DFT results

Compound & System & Functional & Result \\
\hline
orthorhombic tantalum(V) nitride & Bi substitutional on Ta, Wyckoff position 4c, coordinated by 6 N at an average distance of 2.08 Å & DD-RSH-CAM & shortest Bi–N bond length, q = +4 2.12 angstrom; Bi off-site displacement, q = +4 0.71 angstrom; shortest Bi–N bond length, q = 0 2.09 angstrom; Bi off-site displacement, q = 0 0.09 angstrom; shortest Bi–N bond length, q = -2 2.17 angstrom; Bi off-site displacement, q = -2 0.09 angstrom \\
wurtzite indium nitride & Bi substitutional on In & r²SCAN & shortest Bi–N bond length, q = +2 2.15 angstrom; Bi off-site displacement, q = +2 0.01 angstrom \\